Simulation summary

Q: What does harmonic transition-state theory on r²SCAN+rVV10//rev-vdW-DF2 give for the reaction MoCp(CO)(NO)* → MoCp(NO)* + CO* on Mo(321) (remark: the same calculation in rev-vdW-DF2 missed its lab check on barriers; the barrier may be far too high, as the path may not begin at the reactant's lowest pose; only an estimate, as no saddle converged)?
A: The log10 of the forward rate constant in s⁻¹ (200 °C) is 6.5, the log10 of the forward rate constant in s⁻¹ (300 °C) is 7.5, the log10 of the forward rate constant in s⁻¹ (400 °C) is 8.3 and the log10 of the backward rate constant in s⁻¹ (300 °C, per site at unit coverages) is 7.2.

Task: estimate the harmonic transition-state theory on optB88-vdW//rev-vdW-DF2 result for Ni(CH2CHCH2)2* → Ni(CH2CHCH2)* + CH2CHCH2* on Ni-terminated δ-Ni2Si(100) (b < a < c) (remark: the same calculation in rev-vdW-DF2 missed its lab check on barriers).
Answer: log10 of the forward rate constant in s⁻¹ (200 °C) 11.7, log10 of the forward rate constant in s⁻¹ (300 °C) 11.9, log10 of the forward rate constant in s⁻¹ (400 °C) 12.1, log10 of the backward rate constant in s⁻¹ (300 °C, per site at unit coverages) 6.7 and log10 of the reaction probability per collision from the gas (300 °C) 0.0

Task: estimate the harmonic transition-state theory on r²SCAN+rVV10//rev-vdW-DF2 result for the reaction Ru(EtCp)2* → Ru(cyclo[C(CHCH3)CHCHCHCH])(EtCp)* + H* on Ru(0001) precovered with 0.6 (EtCp) per nm² (supercell area of 1.59 nm²) (remark: the same calculation in rev-vdW-DF2 missed its lab check on clean surfaces' barriers; may be too fast, as any rise to the separated fragments isn't counted).
Answer: log10 of the forward rate constant in s⁻¹ (200 °C) 9.4, log10 of the forward rate constant in s⁻¹ (300 °C) 10.0 and log10 of the forward rate constant in s⁻¹ (400 °C) 10.5

Q: What does harmonic transition-state theory on RPBE//rev-vdW-DF2 give for scission of surface-bound (CH3)2NNH2 into surface-bound N(CH3)2 and NH2 on the Hf/N termination of HfN(100) (remark: the program warned about an electronic state)?
A: The log10 of the forward rate constant in s⁻¹ (200 °C) is 11.5, the log10 of the forward rate constant in s⁻¹ (300 °C) is 11.9, the log10 of the forward rate constant in s⁻¹ (400 °C) is 12.1, the log10 of the backward rate constant in s⁻¹ (300 °C, per site at unit coverages) is -15.6 and the log10 of the reaction probability per collision from the gas (300 °C) is -4.1.